Simulation summary

| formula | space group | system | theory | remark | change in work of separation per Sc solute atom vs. the undoped crystal, without surface relaxation [eV] | rigid-block cohesive strength estimated at the separation of maximum traction in r2SCAN [GPa] | estimated change in peak cohesive stress (σ_max − σ_max,pure)/σ_max,pure at the r2SCAN peak-traction opening [%] |
|---|---|---|---|---|---|---|---|
| Mo | Im-3m, cubic | (100) cleavage with Sc replacing Mo atoms at the fracture plane, Γ_Sc = 2.52 nm⁻² (1 per 4 primitive 2D cells), cell charge q = 0, cleaved between atomic planes spaced by 1.58 Å | r2SCAN+rVV10 on r2SCAN geometries | not checked against measurements; r2SCAN probably overstates the clean faces' magnetism | -1.67 | 41.1 | -7.8 |